At the PBEsol+D3(BJ) level, Bi$_5$SbSe$_2$Te$_7$ in P3m1 (under biaxial strain of -0.5% in the (0001) plane) shows a theoretical lowest direct bandgap of 0.156 eV.
According to hybrid DFT (HSE06), t-zirconia ((001) plane strained biaxially by +3%, remaining dimensions unchanged) has a theoretical lowest direct bandgap of 5.298 eV. In the lab, ZrO2 (tetragonal, P42/nmc) shows a smallest direct gap of 5.87 eV (film, nanostructure, 5 nm layers in Al2O3 nanolaminate, Al2O3 absorption subtracted, optical transmission and reflection).